First-principles data

We ran DFT-PBEsol on Ag6AsPS8 (Pm) and found that its polycrystalline longitudinal elastic wave velocity v_l is 3.974 km s⁻¹, its v_t (polycrystal) is 1.751 km s⁻¹ and its Debye temperature derived from elastic moduli is 212.7 K.
When Ti6Sn2O (titanium tin oxide) (Fm-3m) is calculated with DFT-HSE06, the ΔH_f is -0.8 eV/atom.
We ran optB88-vdW on the Ca-Cu-Sn compound Ca2Cu3Sn (R-3m) and found that its mean density of states in a window of roughly ±0.2 eV centred on E_F is 0.468 states/eV per atom.
We ran DFT-PBEsol on InGaBP3 (P3m1) (remark: without LO-TO splitting) and found that its highest-frequency Γ mode without LO–TO splitting is 723 cm-1.
When ZrTe2Se (P2_1/m) is calculated with r2SCAN+D3(BJ), the average distance from Se to its 4 nearest neighbors is 2.795 Å.
Measurements on unstrained BeH2 (amorphous) find a density of 0.65 g/cm³ (298 K). When BeH2 (beryllium hydride) (I-42d) (-1.2% [100] uniaxial strain) is calculated with DFT-r2SCAN, the unit-cell edge length c is 6.065 Å, the mass density is 0.765 g/cm3, the average nearest-neighbour interatomic distance is 1.425 Å, the shortest center-to-vertex distance in the H coordination polyhedron is 1.424 Å, the distance from hydrogen to the furthest atom in its first coordination sphere is 1.426 Å and the mean transverse normal strain is 0.059 %.
We ran DFT-PBEsol on Mg4Zn4S5Se3 (P3m1) and found that its ΔH_f is -1.0 eV/atom.
When IrRh5Si4 (iridium rhodium silicide) (C2/m) is calculated with r2SCAN+SOC, the mean density of states in a window of roughly ±0.4 eV centred on E_F is 0.238 states/eV per atom.